{"formula": "elementary step Ni(acac)2* + O* → Ni(acac)* + CH3C(O)2CHC(CH3)O* (acac = acetylacetonate) on Ni(111)", "case": "acac: acetylacetonate", "xc": "harmonic transition-state theory on optB88-vdW//rev-vdW-DF2", "remark": "the same calculation in rev-vdW-DF2 missed its lab check on barriers", "log10 of the forward rate coefficient in s⁻¹ per surface site at 200 °C, for unit coverages of the reactants": -3.7, "log10 of the forward rate coefficient in s⁻¹ per surface site at 300 °C, for unit coverages of the reactants": -0.5, "log10 of the forward rate coefficient in s⁻¹ per surface site at 400 °C, for unit coverages of the reactants": 1.7, "log₁₀(k_−1/s⁻¹), reverse step, per site with θ = 1 for each reacting adsorbate, T = 300 °C": 9.5}
{"formula": "the reaction Ir(CH2CHCH2)(CO)3* + O* → Ir(CO)3* + CH2CH(CH2)O* on Ir(111) precovered with 7.4 O per nm²", "case": "1.61 nm² cell", "xc": "harmonic transition-state theory on RPBE//rev-vdW-DF2", "remark": "a ligand is bound by another atom than usual; an adsorbed state may be short-lived; the barrier may be far too high, as the path may not begin at the reactant's lowest pose; a lower path, on which other bonds change too, may exist; the barrier may be too low, as DFT didn't follow the whole path; a lower path may have been missed; may be too fast, as any rise to the separated fragments isn't counted", "log10 of the forward rate coefficient in s⁻¹ per surface site at 200 °C, for unit coverages of the reactants": -16.6, "log10 of the forward rate coefficient in s⁻¹ per surface site at 300 °C, for unit coverages of the reactants": -11.2, "log10 of the forward rate coefficient in s⁻¹ per surface site at 400 °C, for unit coverages of the reactants": -7.3}
{"formula": "the reaction H2O* → OH* + H* on Mo(110) precovered with 8.9 Cl per nm²", "case": "1.12 nm² cell", "xc": "harmonic transition-state theory on optB88-vdW//rev-vdW-DF2", "remark": "the same calculation in rev-vdW-DF2 missed its lab check on clean surfaces' barriers; the barrier may be too high, as the path starts above the reactants' lowest state; the layer rearranges into a higher form than its reference, and a lower one may exist", "log10 of the forward rate constant in s⁻¹ at 200 °C": -0.3, "log10 of the forward rate constant in s⁻¹ at 300 °C": 1.4, "log10 of the forward rate constant in s⁻¹ at 400 °C": 2.7, "log10 of the reactive sticking probability at 300 °C, assuming no blocking by the layer": -10.4}
{"formula": "reaction AlH(N(CH3)2)2* → Al(N(CH3)2)2* + H* on Al-terminated Ni2Al3(10-11)", "xc": "harmonic transition-state theory on optB88-vdW//rev-vdW-DF2", "remark": "the same calculation in rev-vdW-DF2 missed its lab check on barriers", "log10 of the forward rate constant in s⁻¹ at 200 °C": 1.8, "log10 of the forward rate constant in s⁻¹ at 300 °C": 3.8, "log10 of the forward rate constant in s⁻¹ at 400 °C": 5.3, "log₁₀(k_−1/s⁻¹), reverse step, per site with θ = 1 for each reacting adsorbate, T = 300 °C": 7.2, "log10 of the reactive sticking probability at 300 °C": 0.0}
{"formula": "reaction Rh(acac)(CO)2* → Rh(CH3C(O)CHC(CH2)O)(CO)2* + H* on Rh(211) precovered with 1.7 acac per nm²", "case": "1.78 nm² cell, acac: acetylacetonate", "xc": "harmonic transition-state theory on r2SCAN+rVV10//rev-vdW-DF2", "remark": "the same calculation in rev-vdW-DF2 missed its lab check on clean surfaces' barriers; the slab's lower magnetic state isn't used; may be too fast, as any rise to the separated fragments isn't counted", "log10 of the forward rate constant in s⁻¹ at 200 °C": 4.4, "log10 of the forward rate constant in s⁻¹ at 300 °C": 5.7, "log10 of the forward rate constant in s⁻¹ at 400 °C": 6.6}
{"formula": "the reaction Ru(CO)5* → Ru(CO)4* + CO* on Al-terminated RuAl(100) precovered with 16.1 H per nm²", "case": "1.61 nm² cell", "xc": "harmonic transition-state theory on rev-vdW-DF2", "remark": "this method missed its lab check on clean surfaces' barriers; may be too fast, as any rise to the separated fragments isn't counted", "log10 of the forward rate constant in s⁻¹ at 200 °C": 7.5, "log10 of the forward rate constant in s⁻¹ at 300 °C": 8.8, "log10 of the forward rate constant in s⁻¹ at 400 °C": 9.7}
{"formula": "SiH2I2* → SiH2I* + I* on the Si-terminated CoSi2(111) surface with 3.4 acac/nm² preadsorbed", "case": "1.49 nm² cell, acac: acetylacetonate", "xc": "harmonic transition-state theory on optB88-vdW//rev-vdW-DF2", "remark": "the same calculation in rev-vdW-DF2 missed its lab check on clean surfaces' barriers; the surface itself rearranges; the layer rearranges into a lower form than its reference; the layer has a lower arrangement that the search missed; counts from the reactant's rearranged layer; the top may be too high, as its layer is in a higher form than the reactant's; the barrier may be too low, as DFT didn't follow the whole path; a lower path may have been missed", "log10 of the forward rate constant in s⁻¹ at 200 °C": 7.8, "log10 of the forward rate constant in s⁻¹ at 300 °C": 8.5, "log10 of the forward rate constant in s⁻¹ at 400 °C": 9.0}
{"formula": "reaction Hf(NH3)CpCl3* → Hf(NH3)CpCl2* + Cl* on Hf/N-terminated HfN(100)", "xc": "harmonic transition-state theory on r2SCAN+rVV10//rev-vdW-DF2", "remark": "the same calculation in rev-vdW-DF2 missed its lab check on barriers; an adsorbate's ring lies on the surface, and has nearly left its metal", "log10 of the forward rate constant in s⁻¹ at 200 °C": 5.6, "log10 of the forward rate constant in s⁻¹ at 300 °C": 7.0, "log10 of the forward rate constant in s⁻¹ at 400 °C": 7.8}